AlPO4 in C2/m / DD-RSH-CAM / calculated energy by which the lowest direct gap exceeds the band gap with the DD-RSH-CAM functional 0.00 eV
akimotoite (magnesium metasilicate) / DD-RSH-CAM / calculated energy by which the lowest direct gap exceeds the band gap with the DD-RSH-CAM functional 0.09 eV